Calculated properties

formula & space group & system & method & computed band gap [eV] \\
\hline
Pt5Mo & P-62m & (10-10)-oriented surface, film 8.3 angstroms in thickness & HSE06 & 0.00 \\
In4Au3Sb2 & Immm & - & HISS & 0.00 \\
Sr2ScBiO6 & P21/c & (010) surface, 5.8 Å film & HSE06 & 2.91 \\
ZrTe2 & P63mc & sheet, 2 layers & HSE06+D3(BJ) & 0.00 \\